We ran SevenNet-l3i5 (machine-learned potential) on BaY2S3 in P-3m1, no. 164 and found that its polycrystalline shear modulus in the Voigt-Reuss-Hill approximation is 31.63 GPa, its VRH-averaged elastic modulus E is 82.52 GPa, its elastic stiffness coefficient c11 is 106.7 GPa, its elastic stiffness coefficient c12 is 44.02 GPa, its elastic stiffness coefficient c13 is 56.44 GPa and its elastic stiffness coefficient c33 is 106.7 GPa.

We ran MACE-MPA-0 (machine-learned potential) on Al2GaSbAs2 in P1, no. 1 and found that its polycrystalline shear modulus in the Voigt-Reuss-Hill approximation is 31.63 GPa, its VRH-averaged elastic modulus E is 81.47 GPa, its max. Γ phonon freq. (computed cell) is 319.7 cm-1, its mixing energy relative to Al2GaSb3 and Al2GaAs3 in the R3 structure is 17.96 meV per atom, its ν (Hill average) is 0.288 and its empirical-model Hv is 4.776 GPa.